First-principles data

Calculations on Ga-site Pb (Pb_Ga) in In2GaAlAs4 (space group I-42m) (1 out of 5) with r2SCAN+rVV10 (remark: doubtful) yield an energy of substitution of 1.5 eV.
With r2SCAN+rVV10, we obtain for Fe-site Pt (Pt_Fe) in ScFeCo2Sb2 (space group Pmn21) (1 out of 4) (remark: doubtful: it includes the strain energy of another functional's geometry) an energy of substitution of 0.0 eV.
With PBEsol, we obtain for Bi-site In (In_Bi) (9-fold site) in La7Bi3N2 (space group I4/mmm) (1 out of 6) an energy of substitution of 1.2 eV.
With r2SCAN, we obtain for Pt-site Au (Au_Pt) (next to 8 Pt and 4 Y) in YCrPt6 (space group P4/mmm) (1 out of 24) an energy of substitution of 0.4 eV.